When MnGaAl3 (space group Imma) (no spin) is calculated with DFT-r2SCAN, the average volume per atom is 15 Å³/atom. When tetragonal Ba2 O6 Sc1 Ta1 (space group P4/mmm) (under uniaxial strain of -1.5% in the [001] direction) is calculated with DFT-r2SCAN, the average volume per atom is 14 Å³/atom. When tetragonal Ag5 F4 I1 (space group I4/m) ((001) in-plane biaxial strain of +1.5%) is calculated with DFT-r2SCAN, the average volume per atom is 17 Å³/atom. We ran DFT-PBEsol on Ag5Al3 (space group P3m1) and found that its average volume per atom is 16 Å³/atom. We ran WC on cubic Co2 Mn1 (space group Fd$\bar{3}$m) and found that its average volume per atom is 12 Å³/atom. We ran DFT-r2SCAN on orthorhombic Al4 As3 Sb1 (space group Amm2) and found that its average volume per atom is 24 Å³/atom. We ran r²SCAN+D3(BJ)-ATM on triclinic C$_{16}$H$_{16}$N$_{2}$S$_{4}$ (space group P$\bar{1}$) (under 2 GPa pressure) and found that its average volume per atom is 9 Å³/atom. We ran GFN1-xTB (tight binding) on orthorhombic Al2 As3 In2 N1 (space group Pmm2) (under uniaxial strain of +2% in the [001] direction) (remark: doubtful: it relaxed to a cell whose proportions differ from the given one's by over 8%) and found that its average volume per atom is 20 Å³/atom.